DFT results

With PBEsol, we obtain for PdNiGe2 [Pmn21] a density of states N(E) averaged over approximately EF ± 0.2 eV of 0.300 states/eV per atom.

Calculations on wurtzite BAs (-1% biaxial strain in the (0001) plane) with PBE yield a calculated Eg (direct) of 2.292 eV. In the lab, unstrained BAs (F-43m) shows a smallest direct gap of 4.12 eV (298 K, ellipsometry).

With HSE06@PBE, we obtain for a freestanding sheet of Sn2GeMgO4 (-0.8% uniaxial strain along a shortest lattice vector) a calculated band gap Eg of 3.3 eV.

With PBEsol, we obtain for In4Al3P3As4 [R3m, rhombohedral] (+1% biaxial strain in the (0001) plane, other dimensions held) a mh* (harmonic average over directions) of 0.131 m₀, an E_strained − E_unstrained of 2.395 meV atom⁻¹ and a mean biaxial stress (tension positive) of 1.550 GPa.

With PBE, we obtain for β-SiC a calculated Eg (direct) of 4.522 eV. In experiments on it, the smallest direct gap is 6.0 eV (3C, 298 K).

With revTPSS, we obtain for Sr2TiNbO6 [P4/mmm, tetragonal] (remark: doubtful: it includes the strain energy of another functional's geometry) a formation energy of -3.0 eV per atom.

With PBEsol, we obtain for Co3Pt2Ni3 [P-4m2, tetragonal] (+1% biaxial strain in the (001) plane) a strain component in the direction normal to (001) of -1.134 %.

With PBE+D3(BJ), we obtain for SbNbC2 [R3m, rhombohedral] (remark: doubtful) a mean electronic dielectric constant ε∞ of 14.44 and a long-wavelength index of refraction (isotropic average) of 3.800.